Calculated properties

vdW-DF2 run on AgSnCrSe3 (Cmcm) (remark: doubtful: it includes the strain energy of another functional's geometry) finished: formation energy per atom = -0.29 eV atom⁻¹
rev-vdW-DF2 run on barite-type potassium fluoborate, (100) facet, d_slab = 4.3 Å (remark: doubtful: it includes the strain energy of another functional's geometry) finished: γ_surf = 0.23 J m-2
PET-OMat-S+D3(BJ) (machine-learned potential) run on MgGa₂Se₂Te₂ (C2) finished: isotropic shear modulus μ (Hill approximation) = 18.31 GPa, Young's modulus (Voigt–Reuss–Hill average) = 46.81 GPa, Poisson's ratio from the Hill-averaged bulk and shear moduli = 0.279, isotropic aggregate V_P = 3.498 km s⁻¹, shear sound speed (polycrystalline) = 1.938 km s⁻¹, Θ_D (elastic) = 211.5 K
PBEsol+SOC run on zinc silicate-II, cadmium-on-silicon substitution (CdSi), site fraction 1/4 finished: total spin magnetic moment of the cell = 1.998 μB, maximum spin magnetic moment on a single atom = 0.301 μB, magnitude of the largest atomic orbital magnetic moment = 0.006 μB
r²SCAN run on Mg₅Rh₄Ga₂ (P1̄), (001) facet, d_slab = 7.5 Å finished: γ_surf = 1.67 J m-2
BLYP run on Sr2CaAu2 (P4/mbm) finished: computed bandgap = 0.00 eV
PBEsol+D3 run on In3BN4 (P-43m) finished: computed E_gap (HOMO-LUMO) = 0.000 eV
PBEsol run on Li₂SiO₃ (lithium metasilicate) (Cmc2₁), neutral silicon vacancy (VSi), simulation box of 36 atoms finished: average outward displacement of the defect's nearest neighbors = -0.142 Å, max. displacement of host atoms = 0.778 Å
PBEsol run on Hf₅Sn₃B₄N₄ (Cm) finished: DOS within ~0.4 eV of E_F = 0.261 states/eV per atom
HSE06 run on MgCd₂Hg₄Te₇ (P1), indium-on-cadmium substitution (InCd) (site 2 of 2), site fraction 1/4 (remark: doubtful: it includes the strain energy of another functional's geometry) finished: substitution energy = 0.99 eV
PBEsol run on BaMg2AuSi (I4mm), (100) surface, 4.5 Å film finished: E_vac − E_F = 2.74 eV
PET-OMat-S (machine-learned potential) run on NaHSe (Ama2), neutral Se vacancy, 24-atom cell, from the pure elements finished: formation energy E_f = 2.13 eV
PBEsol run on ordered Zr₀.₇₅Ti₀.₂₅N (Cmmm), neutral hydrogen interstitial (Hᵢ), 32-atom cell, chemical potentials of the pure elements finished: formation energy E_f = 1.36 eV
PBEsol run on Nb₆CN₅ (P6̄m2), phosphorus-on-nitrogen substitution (PN) (site 2 of 3), site fraction 1/20 finished: DOS within ~0.4 eV of E_F = 0.298 states/eV per atom
r²SCAN run on Zn₃SSe₂ (I4̄m2), (100) facet, d_slab = 7.8 Å finished: computed minimum vertical band gap = 2.529 eV
r²SCAN run on CoNiSi₄ (Pmmn), aluminum-on-cobalt substitution (AlCo), site fraction 1/4 finished: lattice parameter a = 3.830 Å, unit-cell edge length b = 5.437 Å, cell parameter along the c axis = 7.643 Å, average nearest-neighbor distance at the 8-coordinate dopant site = 2.484 Å, per-atom volume change ΔV/V_0 = 4.973 %
PET-OMAD-S (machine-learned potential) run on hexagonal potassium bismuthide (P6₃/mmc), (0001) facet, d_slab = 16.3 Å finished: γ_surf = 0.17 J m-2
r²SCAN run on Sn₂GeSe₄ (C2/m) finished: formation energy per atom = -0.29 eV atom⁻¹
HSE06 run on La₂Ni₃IrGe₄ (Cmm2), indium-on-germanium substitution (InGe) (next to 2 Ir and 2 Ni), site fraction 1/12 finished: DOS within ~0.4 eV of E_F = 0.446 states/eV per atom
HSE03 run on ThFe₂Ge₂ (I4/mmm), (101) facet, d_slab = 3.8 Å finished: magnetic moment per atom = 0.98 μB per atom
r²SCAN run on BaYAgS2Se (Cmcm) finished: computed largest E_g near the Fermi energy = 1.837 eV, computed E_gap (HOMO-LUMO) = 1.837 eV
MS-B86bl run on Pd6Bi5AsSb2 (P1), close pair (remark: doubtful: it includes the strain energy of another functional's geometry) finished: pair interaction energy (negative = attractive) = -0.382 eV
LDA run on ZrNi₂Cu (I4/mmm), (100) facet, d_slab = 7.6 Å finished: DOS within ~0.2 eV of E_F = 0.873 states/eV per atom
SevenNet-l3i5 (machine-learned potential) run on Ni3AgCu4 (Pmm2) finished: atomic volume = 12.1 A^3/atom